Calculated properties

Compound; System; Method; Remark; Energy of mixing from MgSn5O6 and MgGe5O6 as such sheets [meV/atom]
MgSnGe₄O₆; free-standing 2D crystal; HSE06 hybrid DFT; doubtful: it includes the strain energy of another functional's geometry; -0.912